At the LAK level, GaIn3P4 (P-43m) (remark: doubtful: it includes the strain energy of another functional's geometry) shows an energy of mixing from InP and GaP in the F-43m structure of 19.67 meV/atom.